formula; symmetry; system; functional; remark; result
CoNi3Si4; Pm; +3% uniaxial strain along [010], other dimensions held; CHGNet 0.3.0 (machine-learned potential); doubtful: it relaxed to a cell whose proportions differ from the given one's by over 8%; "strain energy per atom 6.464 meV atom⁻¹; σ (uniaxial, tension positive) 5.753 GPa"
ordered W0.5Mo0.5N; R3; biaxial ε∥ = +1.2%, (11-20) plane; PBEsol; -; theoretical energy gap 0.00 eV
RhIrAl2; Fm-3m; -; r2SCAN; -; "density of electronic states g(E) within roughly 0.2 eV on either side of the Fermi level 0.297 states/eV per atom; ⟨vF⟩ 4.660 10⁵ m/s"
Sc3InAl2N6; C2; -; LDA; -; average electron effective mass 0.47 m0
rock-salt YP; Fm-3m; -; PBE; -; bulk modulus 86 GPa
Al2ZrO5; Cmcm; (001)-plane biaxial strain: +3%, cell clamped out of plane; LAK; -; mh* (harmonic average over directions) 1.122 m0
InGaAlN3; P3m1; -; PBEsol; -; average electron effective mass 0.14 m0
Mn4PtO5; P2/m; -; PBE+U; -; net spin moment 0.01 μ_B/atom